Computed values

interstitial O near the interface of amorphous ZrO2 on amorphous Al2O3 (5.5 Å into the amorphous Al2O3 from interface 1, bonded to 2 Al + 1 O at charge 0, bonded to 4 Al at charge -2) was studied in TASK (remark: one site in one model; a metastable level in HSE06; includes a wider rearrangement of the stack; not converged with the cell's size; the same calculation in HSE06 missed its lab check), where its (0/-1) charge transition level above the a-ZrO₂ VBM equals 0.61 eV.